First-principles data

Within HSE06 on r²SCAN geometries, an O atom (bonded to 1 In, 1 Ga and 2 Zn; 2.50 Å from the defect) at interstitial H (charge -1; as H on metal; nearest metals Zn at 1.7 Å, Ga at 1.8 Å, Zn at 2.2 Å, Ga at 2.9 Å and Ga at 3.1 Å) in underdense amorphous InGaZnO<sub>4</sub> of density 5.53 g/cm³ (remark: such values missed their lab check; a learned potential made the glass; usually not the lowest form at this charge) is found to have a nuclear quadrupole coupling constant C_Q of ¹⁷O of 3.64 MHz.